{"compound": "Pca2₁ ZrO2 with 12.5% Lu on cation sites, compensated by vacancies on 3.12% of O sites", "system": "stress-free, one Zr28Lu4O62 SQS, monodomain, 1 = long axis, 3 = polarization direction with fluorite as the nonpolar reference", "method": "r²SCAN+rVV10", "remark": "functionals disagree widely", "clamped-ion piezoelectric constant e33 [C/m²]": 0.52, "internal-strain part of the piezoelectric constant e33 [C/m²]": -0.95}
{"compound": "amorphous oxide of In and Ga in the atomic ratio 1:1", "system": "O atom (bonded to 2 In and 1 Ga; 2.74 Å from the defect) at interstitial H (charge -1; as H on metal; nearest metals Ga at 1.6 Å, Ga at 2.5 Å, Ga at 2.5 Å, In at 2.9 Å and Ga at 3.2 Å)", "method": "r2SCAN meta-GGA", "remark": "not checked against measurements; a learned potential made the glass; usually not the lowest form at this charge; without the cell's charged background, about 0.2 eV higher per unit of positive charge; with the core hole its sign may differ", "initial-state O 1s binding-energy shift (relative to its element's mean in the defect-free film) [eV]": -0.18, "initial-state O 1s binding-energy shift (relative to the same atom without the defect) [eV]": 0.19}
{"compound": "isolated system of one neutral aluminum atom and one neutral argon atom", "system": "lowest state found, referenced to the free atoms", "method": "scalar-relativistic MP2", "remark": "not checked against measurements", "interaction energy (1.6 Å apart) [eV]": 7.647, "interaction energy (1.8 Å apart) [eV]": 3.832, "interaction energy (2 Å apart) [eV]": 2.042, "interaction energy (2.2 Å apart) [eV]": 1.132, "interaction energy (2.4 Å apart) [eV]": 0.632, "interaction energy (2.6 Å apart) [eV]": 0.342}
{"compound": "gas-phase ion-pair formation e⁻ + SiBr(NMe2)3 → SiBr(NMe2)2⁺ + NMe2⁻ + e⁻", "method": "r²SCAN-D4//ωB97X-D3(BJ)", "remark": "not checked against measurements", "thermochemical threshold energy at 0 K [eV]": 9.25}
{"compound": "amorphous In-Ga oxide (In:Ga = 3:1)", "system": "Ga atom (bonded to 5 O; 2.67 Å from the defect) at interstitial H (charge +1; as a hydroxyl; nearest metals In at 2.4 Å, Ga at 2.7 Å, In at 2.7 Å, In at 2.8 Å and In at 2.9 Å)", "method": "LAK on r²SCAN geometries", "remark": "such values missed their lab check; a learned potential made the glass; the sign means little, as η is near 1", "quadrupole coupling C_Q of ⁷¹Ga [MHz]": -7.9}
{"compound": "yttrium-doped wurtzite GaN (33.3% of cation sites)", "system": "uniform switching path through layered-hexagonal, (0001) film, ε_biax = 0%, one quasirandom Ga32Y16N48 cell", "method": "r2SCAN meta-GGA", "remark": "the same calculation in r2SCAN+rVV10 missed its lab check; real films switch at far lower fields", "intrinsic coercive field from the path's steepest slope (forward) [MV/cm]": 27.6, "intrinsic coercive field from the path's steepest slope (backward) [MV/cm]": 28.2}
{"compound": "C2H5* → CH3* + CH2* on Rh(111)", "method": "RPBE//rev-vdW-DF2", "activation barrier from the adsorbed reactant [eV]": 1.20}
{"compound": "amorphous oxide with a metal composition of In:Ga:Zn = 2:2:1", "system": "O atom (bonded to 2 In, 1 Ga and 1 Zn at 1.88 to 2.23 Å), no defects, quench #5", "method": "r2SCAN meta-GGA", "remark": "such values missed their lab check; a learned potential made the glass", "quadrupole coupling C_Q of ¹⁷O [MHz]": 2.21, "field-gradient asymmetry η": 0.39}